1. Fr2AgInCl6 in Fm-3m, neutral Cl vacancy, 40-atom cell: r²SCAN (remark: doubtful: the moment doesn't fit the electron count, so bands are partly filled on this k-mesh) computed largest E$_g$ near the Fermi energy 0.895 eV, computed E$_{LUMO}$ − E$_{HOMO}$ 0.000 eV
2. LaScGa$_2$ in Fm$\bar{3}$m, no. 225, (110) surface, thickness t = 5.0 Å: HISS (remark: doubtful: it includes the strain energy of another functional's geometry) surface energy γ 0.9 J m-2
3. TiSnTaSe$_6$ in P3m1, no. 156, point defect $\mathrm{Al_{Sn}}$, 1 out of 4: HSE06+D3(BJ) D(E) averaged from about 0.4 eV below to about 0.4 eV above E$_F$ 0.250 states/eV per atom
4. Y$_3$Sc$_2$ in R$\bar{3}$m, no. 166, point defect $\mathrm{V_{Sc}}^{×}$, cell size N$_{atoms}$ = 35: r²SCAN D(E) averaged from about 0.4 eV below to about 0.4 eV above E$_F$ 1.642 states/eV per atom
5. Zn3SSe2 in Cm, neutral Se vacancy (site 4 of 4), 36-atom cell: DD-r2SCANH computed largest E$_g$ near the Fermi energy 3.238 eV, computed E$_{LUMO}$ − E$_{HOMO}$ 3.238 eV
6. PdAu$_6$Cu in P4/mmm, no. 123, point defect $\mathrm{O_{i}}^{×}$, 32-site supercell, all Δμ = 0 relative to the elemental phases: PBEsol energy of formation 1.3 eV
7. Zn2PBr in P-4m2: DD-RSH-CAM computed largest E$_g$ near the Fermi energy 2.818 eV, computed E$_{LUMO}$ − E$_{HOMO}$ 2.818 eV
8. Rh$_2$CuAl$_3$ in P4/mmm, no. 123, (110) surface, thickness t = 8.3 Å: r²SCAN computed E$_g$ 0.0 eV
9. Ti$_3$C$_2$Si MAX phase: r2SCAN+SOC D(E) averaged from about 0.4 eV below to about 0.4 eV above E$_F$ 0.296 states/eV per atom
10. Ni$_2$AlSi$_3$ in C222$_1$, no. 20: HSE06 computed E$_g$ 0.0 eV
11. CoCu$_2$Al$_3$ in P3m1, no. 156, point defect $\mathrm{C_{i}}^{×}$, cell size N$_{atoms}$ = 54: vdW-DF D(E) averaged from about 0.4 eV below to about 0.4 eV above E$_F$ 0.476 states/eV per atom, spin polarization around the Fermi energy -12.17 %, cell spin magnetic moment 3.908 μ_B, highest spin magnetic moment among all atomic sites 0.565 μ_B
12. PdCu$_4$ in C2/m, no. 12, (010) surface, thickness t = 7.3 Å: mBEEF D(E) averaged from about 0.2 eV below to about 0.2 eV above E$_F$ 0.314 states/eV per atom
13. CdCr$_2$SnO$_6$ in R3, no. 146, point defect $\mathrm{Ga_{Cd}}$, 1 out of 4: r2SCAN+rVV10 cell spin magnetic moment 24.93 μ_B, highest spin magnetic moment among all atomic sites 3.024 μ_B
14. Ta$_6$Zn$_7$ in R$\bar{3}$m, no. 166: r²SCAN cell volume per atom 15 A^3/atom
15. GaS$_2$ in P$\bar{1}$, no. 2, 2D sheet, 2-layer-thick film: r2SCAN+D3(BJ) electron affinity 3.8 eV
16. In4S3Se3 in Pm, sheet, 1 layer: rVV10 enthalpy of formation -0.5 eV per atom